Computed values

## gaseous Co(OMe)2⁺, quintet, cation of: dimethoxocobalt
ωB97X-D3(BJ) results
energy of zero-point vibrations: 2.252 eV

## clean (100)-oriented TiN surface, tricarbonyl(trimethylenemethane)ruthenium adsorbed on a full inhibitor layer of N,N-dimethylaniline (bound by PhNMe2 → C8H10N* + ½ H2; 2.2 per nm²), less one molecule per cell,, slab cell with a surface area of 1.78 nm²
rev-vdW-DF2//r²SCAN+rVV10 results
remark: not checked against measurements; its electronic state is in doubt
adsorption energy for molecular (undissociated) adsorption, negative if favourable: -0.80 eV

## Mg adatom on free-standing 1L 1H-MoSe2 with one V_Mo point defect, adsorbed state, 80-atom supercell of the sheet
r²SCAN+rVV10 results
ε_HOMO relative to E_vac on the atom's side: -5.43 eV
energy of the lowest unoccupied state referenced to the atom-side vacuum level: -5.16 eV

## a free-standing (100) film of 6 cation layers cut from polar orthorhombic (Pca21) HfO2, polar axis c, 2×1 cell, bare
HSE06 on r²SCAN+rVV10 geometries results
remark: not checked against measurements; the k-mesh can miss a band edge
ionisation energy (mean of both faces): 8.39 eV
electron affinity χ (two-surface average): 2.97 eV
calculated VBM–CBM gap (counting any surface states): 5.42 eV

## diamond cubic Si (space group Fd-3m), N on Si's site next to N on Si's site, charge 0, D3d symmetry, local vibrational mode: the 2nd highest of 2, shared by the defect's N and N, 2-fold degenerate
DFT (r2SCAN) results
harmonic vibrational frequency: 675 cm-1
harmonic vibrational frequency (64-site supercell, single k-point): 667 cm-1
harmonic wavenumber ν̃ with both of the defect's nitrogen-14 atoms replaced by nitrogen-15: 657 cm-1

## gas-phase dissociative ionization e⁻ + AlMe2(NCO) → AlMe2⁺ + NCO + 2 e⁻
ωB97M-V//ωB97X-D3(BJ) results
remark: not checked against measurements
thermochemical onset at 0 K: 11.52 eV

## IGZO (space group No. 10), defect pair of a Ga vacancy and a Sn atom occupying an In lattice site, ordered cation sublattice, most stable configuration taken separately for each charge state
hybrid DFT (HSE06) results
remark: the supercell may bias an open shell's anisotropy; not checked against measurements
linear strain dependence of the formation energy under in-plane biaxial tension on (001), defect charge -1, Fermi level pinned at the valence band edge: -80 meV/%
dE_f/dε (uniaxial stress ∥ [100], tensile ε > 0, q = -1, E_F = E_VBM): -9 meV/%

## Lu/Nb co-substituted Pca2₁ HfO2 (Lu on 6.25% of cation sites, Nb on 6.25% of cation sites), no applied stress, one quasirandom Hf28Lu2Nb2O64 supercell, single-domain homogeneous reversal, Pbcm-mediated, O crossing from one side of the cation planes to the other
r²SCAN+rVV10 results
volume per cation site at the transition state: 32.39 Å³
calculated VBM–CBM gap (at the transition state): 3.69 eV